First-principles data

Within RS-DDH, AlNH2 (Cm, #8) (keeping the GaNH2 lattice) is found to have a calculated smallest valence-to-conduction band gap at the same k-point of 6.774 eV.
Within MS-B86bl, LiKHgTe (F-43m, #216) is found to have a calculated electronic band gap of 1.5 eV.
Within PBEsol, La3HfSc2Ga6 (Cmmm, #65) (remark: doubtful: it relaxed to a cell whose proportions differ from the given one's by over 8%) is found to have a formation energy of -0.6 eV atom⁻¹.
KCu4P3 (R-3m) was studied in PET-OMat-S (machine-learned potential) (remark: without LO-TO splitting), where its highest-frequency Γ mode without LO–TO splitting equals 320 1/cm.
Within PBEsol, Zn2SnSiO6 (R3, #146) is found to have a calculated smallest valence-to-conduction band gap at the same k-point of 2.084 eV.
Ca3VO4 (Cmmm, #65) was studied in r²SCAN (remark: not the ground state; doubtful), where its average electron effective mass equals 0.59 m0.
trirutile-type MgTa2O6 was studied in r²SCAN, where its lattice parameter a equals 4.724 Å, its lattice constant c equals 9.191 Å, its mass per unit volume equals 7.807 g/cc, its nearest-neighbor distance averaged over all atoms equals 1.990 Å, its distance from oxygen to the closest atom in its first coordination shell equals 1.974 Å and its longest O bond length in the first coordination shell equals 2.105 Å. Measurements on it find a = 4.713, c = 9.187 Å (trirutile).
Within LDA (VWN), ZrSi2 (P6222) is found to have an average DOS within approximately ±0.2 eV of the Fermi level of 0.468 states/eV per atom.
Ba2Zn2O2SeTe (P3m1, #156) was studied in PBEsol, where its atomic volume equals 24 Å^3/atom.
Within r2SCAN+rVV10, TiMoS2Te2 (P3m1, #156) ([11-20]–[0001] shear strain: +3%) is found to have a calculated electronic band gap of 0.0 eV.
MoGe2C3 (P3m1, #156) was studied in OFR2, where its average DOS within approximately ±0.2 eV of the Fermi level equals 0.213 states/eV per atom.
Within HSE06, CdInGa4 (I-4m2, #119) is found to have a calculated electronic band gap of 0.0 eV.
InGaAl2N4 (I-42m, #121) (under biaxial strain of +2.4% in the (001) plane) was studied in r²SCAN, where its lattice parameter a equals 4.675 Å, its lattice constant c equals 8.798 Å, its mass per unit volume equals 5.088 g/cc, its nearest-neighbor distance averaged over all atoms equals 1.957 Å, its distance from aluminum to the closest atom in its first coordination shell equals 1.924 Å and its longest Al bond length in the first coordination shell equals 1.924 Å.
Within HSE06, wurtzite-derived Mg2SbN3 is found to have a calculated electronic band gap of 2.7 eV.
Within r2SCAN+D3(BJ)-ATM, KHfF5 (Immm, #71) is found to have a formation energy of -3.8 eV atom⁻¹.
Within r2SCAN-L, PtSi4C4Sn (P3m1, #156) is found to have a calculated electronic band gap of 0.0 eV.